First-principles data

At the MACE-MPA-0 (machine-learned potential) level, rhombohedral Mn2Pd4InAs (manganese palladium indium arsenide) in No. 166 shows an elastic stiffness coefficient c11 of 186.9 GPa, an elastic stiffness coefficient c12 of 115.8 GPa, an elastic stiffness coefficient c13 of 88.24 GPa, an elastic stiffness coefficient c33 of 221.0 GPa and an elastic stiffness coefficient c44 of 13.04 GPa.

At the WC level, cubic Ag2Se (silver selenide) in No. 224 shows an elastic stiffness coefficient c11 of 43.86 GPa, an elastic stiffness coefficient c12 of 44.31 GPa and an elastic stiffness coefficient c44 of -2.08 GPa.

At the HISS level, tetragonal Rh-Pd-Bi compound RhPdBi in No. 129 (remark: doubtful: the cell is unstable against strain in DFT) shows an elastic stiffness coefficient c11 of 172.1 GPa, an elastic stiffness coefficient c12 of 111.8 GPa, an elastic stiffness coefficient c13 of 104.7 GPa, an elastic stiffness coefficient c33 of 222.2 GPa and an elastic stiffness coefficient c44 of -38.16 GPa.

At the GGA-PBEsol level, Ba2CoPO6 in Fm-3m (remark: doubtful: the cell is unstable against strain in DFT) shows an elastic stiffness coefficient c11 of 28.29 GPa, an elastic stiffness coefficient c12 of 219.8 GPa and an elastic stiffness coefficient c44 of 124.9 GPa.

At the MACE-MPA-0 (machine-learned potential) level, CuAuAgIn in F-43m shows an elastic stiffness coefficient c11 of 91.64 GPa, an elastic stiffness coefficient c12 of 104.3 GPa and an elastic stiffness coefficient c44 of 36.27 GPa.

According to EAM (force field), rhombohedral Ti-Co-Cu compound Ti3Co4Cu in No. 166 has an elastic stiffness coefficient c11 of 217.9 GPa, an elastic stiffness coefficient c12 of 101.5 GPa, an elastic stiffness coefficient c13 of 71.37 GPa, an elastic stiffness coefficient c33 of 253.3 GPa and an elastic stiffness coefficient c44 of 22.71 GPa.

At the PET-OMAD-S (machine-learned potential) level, cubic Sn3HgS4 (tin mercury sulfide) in No. 215 (remark: doubtful: the cell is unstable against strain in DFT) shows an elastic stiffness coefficient c11 of 41.15 GPa, an elastic stiffness coefficient c12 of 47.21 GPa and an elastic stiffness coefficient c44 of -57.88 GPa.

At the r2SCAN meta-GGA level, trigonal NaScSe2 (sodium scandium selenide) in No. 156 (remark: doubtful: the cell is unstable against strain in DFT) shows an elastic stiffness coefficient c11 of 83.61 GPa, an elastic stiffness coefficient c12 of 26.17 GPa, an elastic stiffness coefficient c13 of 23.28 GPa, an elastic stiffness coefficient c33 of 87.21 GPa and an elastic stiffness coefficient c44 of -10.44 GPa.

According to PET-OMat-S (machine-learned potential), tetragonal Nb-V compound Nb4V in No. 87 has an elastic stiffness coefficient c11 of 184.7 GPa, an elastic stiffness coefficient c12 of 181.8 GPa, an elastic stiffness coefficient c13 of 145.7 GPa, an elastic stiffness coefficient c33 of 217.1 GPa and an elastic stiffness coefficient c44 of -15.16 GPa.

According to PET-OMAD-S (machine-learned potential), Ba2NiPtS6 in P3m1 has an elastic stiffness coefficient c11 of 80.70 GPa, an elastic stiffness coefficient c12 of 32.52 GPa, an elastic stiffness coefficient c13 of 15.12 GPa, an elastic stiffness coefficient c33 of 24.57 GPa and an elastic stiffness coefficient c44 of -10.06 GPa.

According to PET-MAD-S 1.6 (machine-learned potential), trigonal PbSi5C3Ge3 in No. 156 has an elastic stiffness coefficient c11 of 136.7 GPa, an elastic stiffness coefficient c12 of 45.13 GPa, an elastic stiffness coefficient c13 of 67.79 GPa, an elastic stiffness coefficient c33 of 177.8 GPa and an elastic stiffness coefficient c44 of -82.39 GPa.

According to PET-OMAD-S (machine-learned potential), rhombohedral BiHgAsSe in No. 160 has an elastic stiffness coefficient c11 of 47.57 GPa, an elastic stiffness coefficient c12 of 30.03 GPa, an elastic stiffness coefficient c13 of 25.33 GPa, an elastic stiffness coefficient c33 of 59.16 GPa and an elastic stiffness coefficient c44 of -13.02 GPa.

According to EAM (force field), rhombohedral Zr-Mo compound Zr6Mo in No. 148 has an elastic stiffness coefficient c11 of 194.8 GPa, an elastic stiffness coefficient c12 of 98.15 GPa, an elastic stiffness coefficient c13 of 67.42 GPa, an elastic stiffness coefficient c33 of 238.4 GPa and an elastic stiffness coefficient c44 of 24.59 GPa.

At the PET-OMAD-S (machine-learned potential) level, AgZnSeH in R-3m shows an elastic stiffness coefficient c11 of -145.1 GPa, an elastic stiffness coefficient c12 of 276.1 GPa, an elastic stiffness coefficient c13 of 47.86 GPa, an elastic stiffness coefficient c33 of 64.17 GPa and an elastic stiffness coefficient c44 of -1.00 GPa.

According to HSE06 hybrid DFT, tetragonal HfTaMo2Ge2 (hafnium tantalum molybdenum germanide) in No. 99 (remark: doubtful: the cell is unstable against strain in DFT) has an elastic stiffness coefficient c11 of 202.1 GPa, an elastic stiffness coefficient c12 of 258.8 GPa, an elastic stiffness coefficient c13 of 132.2 GPa, an elastic stiffness coefficient c33 of 392.4 GPa and an elastic stiffness coefficient c44 of 78.18 GPa.

According to SevenNet-l3i5 (machine-learned potential), SrOsFeO6 in P-31m (remark: not the ground state) has an elastic stiffness coefficient c11 of 65.07 GPa, an elastic stiffness coefficient c12 of 71.42 GPa, an elastic stiffness coefficient c13 of 21.47 GPa, an elastic stiffness coefficient c33 of 64.79 GPa and an elastic stiffness coefficient c44 of 12.46 GPa.

According to PET-OMat-S (machine-learned potential), TiTaGe in P4/nmm has an elastic stiffness coefficient c11 of 157.5 GPa, an elastic stiffness coefficient c12 of 182.4 GPa, an elastic stiffness coefficient c13 of 81.45 GPa, an elastic stiffness coefficient c33 of 295.9 GPa and an elastic stiffness coefficient c44 of 40.64 GPa.

At the PET-OMat-S (machine-learned potential) level, hexagonal PdNi3Si2 (palladium nickel silicide) in No. 187 shows an elastic stiffness coefficient c11 of 223.5 GPa, an elastic stiffness coefficient c12 of 288.5 GPa, an elastic stiffness coefficient c13 of 115.3 GPa, an elastic stiffness coefficient c33 of 262.3 GPa and an elastic stiffness coefficient c44 of 34.47 GPa.

At the MACE-MPA-0 (machine-learned potential) level, tetragonal Lu3O4Br in No. 123 (remark: doubtful: the cell is unstable against strain in DFT) shows an elastic stiffness coefficient c11 of 206.3 GPa, an elastic stiffness coefficient c12 of 68.87 GPa, an elastic stiffness coefficient c13 of 29.80 GPa, an elastic stiffness coefficient c33 of 158.8 GPa and an elastic stiffness coefficient c44 of -28.93 GPa.

According to HSEsol, rock-salt InAs (remark: doubtful) has an elastic stiffness coefficient c11 of 163.9 GPa.

According to PET-OMat-S (machine-learned potential), cubic Au-Cu-Ga-Al compound AuCuGaAl in No. 216 (remark: doubtful: the cell is unstable against strain in DFT) has an elastic stiffness coefficient c11 of 71.82 GPa, an elastic stiffness coefficient c12 of 106.7 GPa and an elastic stiffness coefficient c44 of -14.18 GPa.

According to PET-OMat-S (machine-learned potential), MgZnPb in P63/mmc has an elastic stiffness coefficient c11 of 31.53 GPa, an elastic stiffness coefficient c12 of 64.26 GPa, an elastic stiffness coefficient c13 of 22.92 GPa, an elastic stiffness coefficient c33 of 73.84 GPa and an elastic stiffness coefficient c44 of -1.71 GPa.

At the PET-MAD-S 1.6 (machine-learned potential) level, trigonal Pt2ZnGe2 (platinum zinc germanide) in No. 164 (at 8 gigapascals) shows an elastic stiffness coefficient c11 of 182.6 GPa, an elastic stiffness coefficient c12 of 166.1 GPa, an elastic stiffness coefficient c13 of 123.2 GPa, an elastic stiffness coefficient c33 of 176.8 GPa and an elastic stiffness coefficient c44 of 44.07 GPa.

At the SevenNet-l3i5 (machine-learned potential) level, rhombohedral Pd4CdO8 (palladium cadmium oxide) in No. 166 shows an elastic stiffness coefficient c11 of 185.0 GPa, an elastic stiffness coefficient c12 of 98.12 GPa, an elastic stiffness coefficient c13 of 39.40 GPa, an elastic stiffness coefficient c33 of 69.79 GPa and an elastic stiffness coefficient c44 of -35.93 GPa.